Compound; Symmetry; Method; Result
Mg2InSn3; P4/mmm; DFT-r2SCAN; "imaginary part of the interband dielectric function at 3 eV 8.0; imaginary part of the interband dielectric function at 5 eV 2.1"
TbRuAsO; P4/nmm; DFT-r2SCAN; "imaginary part of the interband dielectric function at 3 eV 11; imaginary part of the interband dielectric function at 5 eV 5.3"
Ba2Pd4InGe3; P-4m2; DFT-r2SCAN; "imaginary part of the interband dielectric function at 0.5 eV 90; imaginary part of the interband dielectric function at 0.75 eV 50; imaginary part of the interband dielectric function at 1 eV 34; imaginary part of the interband dielectric function at 1.25 eV 24; imaginary part of the interband dielectric function at 1.5 eV 21; imaginary part of the interband dielectric function at 2 eV 13"
Heusler YPd2Pb; Fm-3m; DFT-r2SCAN; "imaginary part of the interband dielectric function at 3 eV 10; imaginary part of the interband dielectric function at 5 eV 9.6"